Computed values

We ran PBEsol on VAuO$_{3}$ (space group R-3) and found that its extinction coefficient at 193 nm is 1.206. We ran HSE06 on ScB$_{3}$N$_{4}$ (space group Amm2) (Imm2 atomic arrangement) (remark: doubtful: a label or description may not fit the structure that was computed) and found that its extinction coefficient at 193 nm is 0.938. When fergusonite NbLuO$_{4}$ (space group C2/c) is calculated with PBEsol (remark: doubtful), the extinction coefficient at 193 nm is 0.952. When ZnRh$_{2}$Nb (space group I4/mmm) (applied [001]–[110] shear of +5.4%) is calculated with PBEsol (remark: doubtful: two programs disagree under PBEsol), the extinction coefficient at 193 nm is 2.372. When ScGeNO$_{2}$ (space group Imma) is calculated with PBEsol, the extinction coefficient at 193 nm is 1.721. When RbAs$_{4}$N$_{3}$O$_{6}$ (space group P6/mmm) is calculated with SOGGA, the extinction coefficient at 193 nm is 1.389, the long-wavelength refractive index (mean over directions) is 1.890 and the birefringence (extraordinary less ordinary index) is -0.153. We ran PBEsol on Au (space group Fm-3m) (biaxial ε$_{∥}$ = +1.5%, (111) plane) and found that its extinction coefficient at 193 nm is 1.467. When Hg$_{2}$PtPd$_{2}$O$_{8}$ (space group C2/m) is calculated with r²SCAN (remark: doubtful: two programs disagree under PBEsol), the extinction coefficient at 193 nm is 1.541.